DFT results

HSE06 run on Li3B4N5 (space group Cm) finished: calculated band gap = 1.18 eV